crystal; space group; system; method; remark; result
ordered CdS₀.₅Te₀.₅; Pmn2₁, no. 31; -; DFT-PBEsol; -; min. optical phonon freq. at Γ (imag. as negative) 31.60 cm^-1
O1 Ta6; C2/m, no. 12; under 15 GPa; MACE-MPA-0 (machine-learned potential); -; min. optical phonon freq. at Γ (imag. as negative) 93.54 cm^-1
As1 Au2 Na4 P1; Amm2, no. 38; -; DFT-PBEsol; -; min. optical phonon freq. at Γ (imag. as negative) 47.54 cm^-1
Cs1 Er1 Te2; R-3m, no. 166; -; MACE-MPA-0 (machine-learned potential); not the ground state; min. optical phonon freq. at Γ (imag. as negative) 45.54 cm^-1
Ag2 Cu3 Pt1; P2/m, no. 10; using the NiAg₂Cu₃ cell parameters; DFT-PBEsol; -; min. optical phonon freq. at Γ (imag. as negative) 72.02 cm^-1
C4 Nb1 Si2 Ta1; P3m1, no. 156; uniaxial [11-20] strain of -1.6%; DFT-PBEsol; -; min. optical phonon freq. at Γ (imag. as negative) 71.95 cm^-1
Au4 Pt1; I4/m, no. 87; -; DFT (LDA); -; min. optical phonon freq. at Γ (imag. as negative) 96.61 cm^-1
Cd2 P2 Ra1; P-3m1, no. 164; -; DFT-HSE06; -; min. optical phonon freq. at Γ (imag. as negative) 68.54 cm^-1
As2 Bi3 Ga2 In3; R3m, no. 160; -; DFT-r2SCAN; "metallic, and in good metals electrons carry most of the heat; the lattice part leaves out scattering by electrons, so may be too high"; "min. optical phonon freq. at Γ (imag. as negative) 22.31 cm^-1; isotropic average of the lattice thermal conductivity tensor at 300 K 4.910 W m⁻¹ K⁻¹; lattice thermal conductivity κ⊥ (normal to c) at 300 K 5.788 W m⁻¹ K⁻¹; orientation-averaged phonon thermal conductivity at 300 K for isotopically pure material 4.921 W m⁻¹ K⁻¹"
Ca1 Cu2 Pb2 Sc1; P-3m1, no. 164; -; DFT-PBEsol; -; min. optical phonon freq. at Γ (imag. as negative) 58.60 cm^-1
Ba2 Br2 C1 N2; C2/m, no. 12; biaxial ε∥ = -0.5%, (001) plane; DFT-PBEsol; -; "min. optical phonon freq. at Γ (imag. as negative) 60.54 cm^-1; average ε∞ 3.504; mean long-wavelength refractive index 1.872"
CaHgI2; R-3m; -; DFT (LDA); -; "min. optical phonon freq. at Γ (imag. as negative) 27.64 cm^-1; average ε∞ 4.819; mean long-wavelength refractive index 2.195; optical anisotropy Δn (ne − no) 0.123"
C1 Ge1 Si4; Imm2, no. 44; -; DFT-r2SCAN; -; min. optical phonon freq. at Γ (imag. as negative) 120.9 cm^-1
Fe4Al3GaGe4; I4mm; -; DFT-PBEsol; -; min. optical phonon freq. at Γ (imag. as negative) 124.9 cm^-1
corundum-type vanadium sesquioxide; -; uniaxial [0001] strain of +2.4%; DFT-PBEsol; doubtful; min. optical phonon freq. at Γ (imag. as negative) 230.8 cm^-1
Bi1 Lu2 O6 Sb1; R3, no. 146; biaxial ε∥ = +0.5%, (0001) plane; DFT-r2SCAN; doubtful; "min. optical phonon freq. at Γ (imag. as negative) 22.78 cm^-1; average ε∞ 3.987; mean long-wavelength refractive index 1.997; optical anisotropy Δn (ne − no) -0.056"